[LAK on r²SCAN geometries] In-Ga-Zn oxide (amorphous, 1:3:2 metal atomic ratio), O atom (bonded to 1 In and 3 Zn at 1.97 to 2.09 Å), quenched sample no. 4, free of defects (remark: such values missed their lab check; a learned potential made the glass): quadrupole coupling C_Q of ¹⁷O = -2.21 MHz
[r²SCAN+rVV10] Si44O66 model of amorphous SiOₓ with x = 1.5, reaction Si-O + HF → Si-F + H-O of one molecule with one Si-O bond, site selected as typical, Si–O distance 1.64 Å, first shell of 4 O for the attacked Si and 2 Si for the leaving O, Si–O–Si = 124° (remark: the glass is a bond-switching model; the highest of 2 saddles): zero-point correction to the transition-state energy (relative to the free gas and the empty glass) = -0.02 eV
[harmonic transition-state theory on r²SCAN+rVV10//rev-vdW-DF2] H-transfer step from adsorbed N2H4 to the Mo(110) surface, N2H4* → NH2NH* + H* (remark: the same calculation in rev-vdW-DF2 missed its lab check on barriers): log10 of the forward rate constant in s⁻¹ (200 °C) = 8.1, log10 of the forward rate constant in s⁻¹ (300 °C) = 8.9, log10 of the forward rate constant in s⁻¹ (400 °C) = 9.5, log10 of the backward rate constant in s⁻¹ (300 °C, per site at unit coverages) = -3.5, log10 of the reaction probability per collision from the gas (300 °C) = 0.0
[HSE06 (partly with r²SCAN force constants) + T-matrix and Boltzmann transport] alpha-Al2O3 (space group R-3c), Sr on Al's site, charge -1, Sr relaxed off the site, no free-carrier scattering, averaged over directions (remark: the same calculation in r2SCAN missed its lab check on dopants that give free carriers; the defect's scattering is probably a little low): threshold defect concentration (lowering the lattice thermal conductivity at 300 K by 10%) = 2e+19 cm⁻³, threshold defect concentration (lowering the lattice thermal conductivity at 300 K by 50%) = 3.5e+20 cm⁻³